Formula	Space group	System	Theory	Remark	Result
ditin(II) oxide sulfate (Sn<sub>2</sub>O(SO<sub>4</sub>))	P-42<sub>1</sub>c, no. 114	Mn substitutional on Sn, at (0.01, 0.16, 0.13) on a 8e lattice site	r2SCAN with HSE06 band edges	-	number of unpaired electrons in the +1 charge state 4; number of unpaired electrons in the 0 charge state 5; number of unpaired electrons in the -3 charge state 4
cesium hexaiodotellurate(IV) (Cs<sub>2</sub>TeI<sub>6</sub>)	Fm-3m, no. 225	I self-interstitial	r2SCAN+rVV10 with HSE06 band edges	-	number of unpaired electrons in the +1 charge state 0.00; number of unpaired electrons in the 0 charge state 1; number of unpaired electrons in the -1 charge state 0.00
tetragonal scheelite bismuth vanadium tetraoxide	-	N substitutional on O	r2SCAN with HSE06 band edges	-	number of unpaired electrons in the +3 charge state 0.00; number of unpaired electrons in the +2 charge state 1; number of unpaired electrons in the +1 charge state 0.00; number of unpaired electrons in the -1 charge state 0.00
ordered In<sub>0.5</sub>Al<sub>0.5</sub>P	I-42d, no. 122	vacancy on the In sublattice	r2SCAN with HSE06 band edges	further charges may be stable	number of unpaired electrons in the +3 charge state 0.00; number of unpaired electrons in the +1 charge state 0.00; number of unpaired electrons in the -1 charge state 2; number of unpaired electrons in the -2 charge state 1; number of unpaired electrons in the -3 charge state 0.00
PX-phase lead(II) titanate	-	vacancy on the Ti sublattice	r2SCAN with HSE06 band edges	-	number of unpaired electrons in the +2 charge state 0.00; number of unpaired electrons in the 0 charge state 2; number of unpaired electrons in the -2 charge state 0.00; number of unpaired electrons in the -4 charge state 0.00
As<sub>2</sub>SeS<sub>2</sub>	P2<sub>1</sub>/c, no. 14	F substitutional on Se	r2SCAN+rVV10 with HSE06 band edges	-	number of unpaired electrons in the +1 charge state 0.00; number of unpaired electrons in the 0 charge state 1; number of unpaired electrons in the -1 charge state 0.00
Ba<sub>2</sub>ZnSi<sub>2</sub>O<sub>7</sub>	C2/c, no. 15	F substitutional on O, crystallographic site 8f, atomic coordinates (0.11, 0.13, 0.13)	r2SCAN with HSE06 band edges	-	number of unpaired electrons in the +1 charge state 0.00; number of unpaired electrons in the 0 charge state 1; number of unpaired electrons in the -1 charge state 0.00
wurtzite beryllium telluride	-	Sb substitutional on Te	r2SCAN with HSE06 band edges	-	number of unpaired electrons in the 0 charge state 1; number of unpaired electrons in the -1 charge state 0.00